Simulation summary

## BaRh2GeP (space group I4mm, no. 107)
PET-OMat-S (machine-learned potential) results
C44: 28.48 GPa
Poisson's ratio (Voigt–Reuss–Hill average): 0.282
polycrystalline longitudinal elastic wave velocity v_l: 4.261 km/s
polycrystalline shear wave velocity: 2.346 km/s
elastic Debye temperature θ_D: 280.9 K

## Ce3YRh4P4 (space group C2)
HSE results
volume: 18.5 Å³ per atom

## B2 RuSi
r²SCAN results
electronic density of states near the Fermi level (within about 0.4 eV): 0.131 states/eV per atom

## ZrPd14Bi (space group P4/mmm)
r²SCAN results
electronic density of states near the Fermi level (within about 0.4 eV): 0.938 states/eV per atom

## K2CdSiTe4 (space group I-42m, no. 121), (100) face, film thickness 12.7 Å
HSE results
electron affinity (EA): 3.63 eV

## ScTi3, (001) film, about 9 Å thick ({0001} on the underlying hexagonal axes), with La for the outermost Sc
v2-sregTM results
electronic density of states near the Fermi level (within about 0.2 eV): 1.194 states/eV per atom

## CmPd3 (space group Pm-3m, no. 221), (111) face, film thickness 4.7 Å
LDA results
remark: not the ground state; doubtful: it includes the strain energy of another functional's geometry
surface energy per unit area: 1.60 J m-2

## Cr3GaHfSe8 (space group R3m, no. 160), V_Cr⁰, 26-site supercell
r²SCAN+rVV10 results
net spin magnetic moment per cell: 12.02 Bohr magnetons
maximum spin magnetic moment on a single atom: 2.994 Bohr magnetons